First-principles data

[r²SCAN] Ti3MoCN3 [#38], point defect W_Mo, 1 in every 4 substituted (remark: doubtful: it includes the strain energy of another functional's geometry): substitution energy = 0.4 eV
[AM05] tetragonal SrTiO3, point defect Ni_Ti, 1 in every 8 substituted (remark: doubtful: it includes the strain energy of another functional's geometry): substitution energy = 8.1 eV